Computed values

| compound | space group | system | theory | result |
|---|---|---|---|---|
| (0001)-oriented Ta12TlGe3C6Se6 surface | P-62m, No. 189 | - | the study of adsorption in HSE06+D4 (starting from r²SCAN's structures) | adsorption energy of O by HSE06+D4 2.57 eV |
| Zn2SnSiN4 | Pmn21 | (010) surface | the study of adsorption in HSE06+D4 (starting from r²SCAN+rVV10's structures) | adsorption energy of O by HSE06+D4 2.61 eV; adsorption energy of S by HSE06+D4 0.02 eV; adsorption energy of O less that of S by HSE06+D4 2.59 eV |
| (001)-oriented stannite-type Cu2CdSnTe4 surface | - | - | the study of adsorption in HSE06+D4 (starting from r²SCAN+rVV10's structures) | adsorption energy of O by HSE06+D4 1.87 eV; adsorption energy of S by HSE06+D4 0.80 eV; adsorption energy of O less that of S by HSE06+D4 1.07 eV |
| (001)-oriented HgCd2ZnTe4 surface | P-4m2, No. 115 | - | the study of adsorption in HSE06+D4 (starting from r²SCAN+rVV10's structures) | adsorption energy of O by HSE06+D4 2.28 eV; adsorption energy of S by HSE06+D4 0.71 eV; adsorption energy of O less that of S by HSE06+D4 1.58 eV |
| (001)-oriented Pd2Cd2Al surface | I4/mmm, No. 139 | - | the study of adsorption in HSE06+D4 (starting from r²SCAN's structures) | adsorption energy of O by HSE06+D4 0.95 eV |
| (001)-oriented Sc3Sb2 surface | P4/nmm, No. 129 | - | the study of adsorption in HSE06+D4 (starting from r²SCAN's structures) | adsorption energy of O by HSE06+D4 -0.49 eV |
| (110)-oriented Ba4SnAs4 surface | P42/nmc, No. 137 | - | the study of adsorption in HSE06+D4 (starting from r²SCAN+rVV10's structures) | adsorption energy of O by HSE06+D4 0.16 eV; adsorption energy of S by HSE06+D4 -1.11 eV; adsorption energy of O less that of S by HSE06+D4 1.27 eV |